Simulation summary

Crystal; System; Method; Remark; Initial-state O 1s binding-energy shift (relative to its element's mean in the defect-free film) [eV]; Initial-state O 1s binding-energy shift (relative to the same atom without the defect) [eV]
amorphous 2:1:1 indium-gallium-zinc oxide; "O atom (bonded to 3 In and 1 Ga; 2.92 Å from the defect) at interstitial H (charge -1; as H on metal; nearest metals In at 1.8 Å, Ga at 1.9 Å, Ga at 2.7 Å, Ga at 3.2 Å and In at 3.2 Å)"; r²SCAN; "not checked against measurements; a learned potential made the glass; the structure isn't a minimum in HSE06; usually not the lowest form at this charge; includes a lasting rearrangement of the glass; without the cell's charged background, about 0.2 eV higher per unit of positive charge; with the core hole its sign may differ"; 0.87; -0.22